## chalcopyrite ZnSnAs2 (I-42d), -1% biaxial strain in the (001) plane
optPBE-vdW results
remark: without LO-TO splitting
highest phonon wavenumber at q = 0 (without LO–TO splitting): 227 cm^-1

## MgLaAlPb2 (P3m1)
HISS results
DOS near E_F (about ±0.2 eV): 0.113 states/eV per atom